| formula | space group | case | method | remark | formation enthalpy [eV atom⁻¹] |
|---|---|---|---|---|---|
| O12Pb2Y5 | C2/m | - | BEEF-vdW | - | -2.6 |
| AgPPd5 | P4/mmm | - | DFT-LDA | - | -0.3 |
| Pt3Sb2Sn | Cmcm | - | r2SCAN meta-GGA | - | -0.5 |
| IrSi2Ti2 | P4/mbm | - | optB88-vdW | - | -0.8 |
| CaTiPb2O6 | F-43m | - | DFT-LDA | doubtful: it includes the strain energy of another functional's geometry | -2.2 |
| AgBr3Fr4 | Cmmm | - | PET-MAD-S 1.6+D3(BJ) (machine-learned potential) | doubtful: it relaxed to a cell whose proportions differ from the given one's by over 8% | -1.5 |
| AgGaS3Zn | Cm | - | r2SCAN meta-GGA | - | -0.7 |
| Cu3MoNi3Ru | Amm2 | - | HSE06 hybrid DFT | doubtful: it includes the strain energy of another functional's geometry | 0.2 |
| Be2Bi4PbSn | I-4 | - | GGA-PBEsol | - | 0.2 |
| GdO4Sb | P2/c | - | SCAN+rVV10 | doubtful: it includes the strain energy of another functional's geometry | -2.6 |
| BiBr6Cr | C2 | - | HSE06 hybrid DFT | doubtful: it includes the strain energy of another functional's geometry | -1.0 |
| Ni2Si2TiZr | P-4m2 | - | N12 | - | -0.8 |
| Re3S4SnTe4 | R3m | - | GGA-PBEsol | - | -0.3 |
| CS2Sc4Se | Imma | Imma ordering, 62% unlike pairs | BEEF-vdW | doubtful: it includes the strain energy of another functional's geometry | -1.5 |
| BV2 | I4/mcm | - | MS-PBEl | doubtful: it includes the strain energy of another functional's geometry | -0.6 |
| ClF3K2Pd | Amm2 | - | SevenNet-0 (machine-learned potential) | - | -2.0 |